Calculated properties

formula; system; theory; remark; Hf 4f7/2 core ionization energy (relative to the vacuum level of the surface with no adsorbate, calibrated using one experimental peak) [eV]
amorphous HfO2 with a surface OH density of 6.7 nm⁻²; "surface Hf atom (bonded to 6 O, and to F of the adsorbate; 3.8 Å below the adsorbate-free surface's top heavy atom) beside intact adsorbed HfF4, adsorbed at an areal density of 0.84/nm²"; HSE06 ΔSCF on r²SCAN+rVV10 geometries; "its lab check passed, but had no case like this; one small patch, and a learned potential made the glass; its calibration, in a metal, may not carry over; less sure for a transition metal in a compound"; 20.45